{"formula": "bare W(110)", "case": "bis(cyclopentadienyl)dimethylhafnium adsorbed on a full inhibitor layer of butylphosphonic acid (bound by BuPO3H2 → PC4H10O3* + ½ H2; 5.4 per nm²), less one molecule per cell,, 1.48 nm² cell", "xc": "transition-state theory on optB88-vdW//r2SCAN+rVV10", "remark": "not checked against measurements; its electronic state is in doubt; the reference layer relaxed to a lower form; with estimated vibrations", "common logarithm of k_des in s⁻¹ for the molecularly adsorbed species leaving intact at 150 °C": 11.1, "common logarithm of k_des in s⁻¹ for the molecularly adsorbed species leaving intact at 250 °C": 12.4}
{"formula": "amorphous Si3N4 with 4.3 NH2 and 4.3 NH per nm²", "case": "tricarbonyl(trimethylenemethane)ruthenium adsorbed on a full inhibitor layer of dichlorodimethylsilane (bound by SiMe2Cl2 + H* → SiC2H6Cl* + HCl; 2.6 per nm²), 1.16 nm² cell", "xc": "transition-state theory on optB88-vdW//r2SCAN+rVV10", "remark": "not checked against measurements; one patch of a glass that a learned potential made; the slab has a lower form; with estimated vibrations", "common logarithm of k_des in s⁻¹ for the molecularly adsorbed species leaving intact at 150 °C": 10.2, "common logarithm of k_des in s⁻¹ for the molecularly adsorbed species leaving intact at 250 °C": 11.6, "common logarithm of k_des in s⁻¹ for the molecularly adsorbed species leaving intact at 350 °C": 12.6}